{"compound": "wurtzite AlN with Ga on 16.7% of the cation sites and La on 16.7% of the cation sites", "system": "stress-free, one quasi-random Al32Ga8La8N48 cell", "method": "DFT (PBEsol)", "remark": "not checked against measurements", "unit-cell dimension a [Å]": 3.260, "lattice parameter c [Å]": 5.212}
{"compound": "wurtzite Al0.67Sc0.33N with 8.33% Y on the cation sublattice", "system": "(0001) layer biaxially strained by +3%, one Al28Sc16Y4N48 quasirandom cell, no configurational averaging", "method": "r2SCAN meta-GGA", "remark": "not checked against measurements", "unit-cell dimension a [Å]": 3.429, "lattice parameter c [Å]": 4.818}
{"compound": "AlN, layered hexagonal, buckling suppressed by constraint, Lu dopant on 8.33% of cation sites", "system": "-3% biaxial strain relative to the wurtzite phase's (0001) plane, one Al44Lu4N48 SQS cell", "method": "r2SCAN+rVV10", "remark": "not checked against measurements", "unit-cell dimension a [Å]": 3.062, "lattice parameter c [Å]": 4.701}
{"compound": "polar Pca2₁ ZrO2 containing In on 12.5% of cation sites together with compensating O-site vacancies on 3.12% of O sites", "system": "zero stress, one Zr28In4O62 special quasirandom structure (SQS)", "method": "r2SCAN+rVV10", "remark": "not checked against measurements", "unit-cell dimension a [Å]": 5.265, "b lattice parameter [Å]": 5.081, "lattice parameter c [Å]": 5.107}